Computed values

amorphous aluminum silicon oxide (Al₀.₅₆Si₀.₄₄O₁.₇₂)
functional: r²SCAN
remark: a learned potential made the glass
low-frequency dielectric constant: 6.470

amorphous Al-Mg-Si-O (cation ratio Al:Mg:Si = 80:15:5)
functional: r²SCAN
remark: a learned potential made the glass
low-frequency dielectric constant: 8.573

amorphous Si78C22 at 2.298 g/cm³
functional: r²SCAN
remark: a learned potential made the glass
low-frequency dielectric constant: 17.527

amorphous AlYHfON (24.2 at.% Al, 12.5 at.% Y, 5 at.% Hf, 44.2 at.% O and 14 at.% N)
functional: r²SCAN
remark: a learned potential made the glass
low-frequency dielectric constant: 13.664